Simulation summary

[transition-state theory with Eckart tunneling on PBE0-D3(BJ)//ωB97X-D3(BJ)] the gas-phase ligand exchange MoI4 + SiH2Cl2 → MoClI3 + SiH2ClI (remark: not checked against measurements): log10(k_∞/cm³ molecule⁻¹ s⁻¹) at 100 °C = -25.1, log10(k_∞/cm³ molecule⁻¹ s⁻¹) at 200 °C = -22.9, log10(k_∞/cm³ molecule⁻¹ s⁻¹) at 300 °C = -21.4, log10(k_∞/cm³ molecule⁻¹ s⁻¹) at 400 °C = -20.3
[transition-state theory with Eckart tunneling on r²SCAN-D4//ωB97X-D3(BJ)] gas-phase reaction HCl + SiF(OSiH3)3 → HF + SiCl(OSiH3)3, second reactant: a molecular model of a fluoride; surface modeled: silica (remark: not checked against measurements): log10(k_∞/cm³ molecule⁻¹ s⁻¹) at 100 °C = -35.5, log10(k_∞/cm³ molecule⁻¹ s⁻¹) at 200 °C = -30.8, log10(k_∞/cm³ molecule⁻¹ s⁻¹) at 300 °C = -27.8, log10(k_∞/cm³ molecule⁻¹ s⁻¹) at 400 °C = -25.6
[transition-state theory with Eckart tunneling on ωB97M-V//ωB97X-D3(BJ)] gas-phase abstraction Mo(PhEt)2 + OH → Mo(cyclo[C(CHCH3)CHCHCHCHCH])(PhEt) + H2O, PhEt: ethylbenzene (remark: not checked against measurements; in ωB97M-V at 300 °C it's limited by collisions, so only an upper bound; overstated, as the saddle lies below the reactants): log10(k_∞/cm³ molecule⁻¹ s⁻¹) at 100 °C = -9.3, log10(k_∞/cm³ molecule⁻¹ s⁻¹) at 200 °C = -9.2, log10(k_∞/cm³ molecule⁻¹ s⁻¹) at 300 °C = -9.2, log10(k_∞/cm³ molecule⁻¹ s⁻¹) at 400 °C = -9.1
[transition-state theory with Eckart tunneling on PBE0-D3(BJ)//ωB97X-D3(BJ)] gas-phase proton-transfer reaction TaF₅ + H₂O₂ → Ta(OOH)F₄ + HF (remark: the same calculation in ωB97M-V missed its lab check on rates): log10(k_∞/cm³ molecule⁻¹ s⁻¹) at 100 °C = -16.5, log10(k_∞/cm³ molecule⁻¹ s⁻¹) at 200 °C = -15.9, log10(k_∞/cm³ molecule⁻¹ s⁻¹) at 300 °C = -15.5, log10(k_∞/cm³ molecule⁻¹ s⁻¹) at 400 °C = -15.2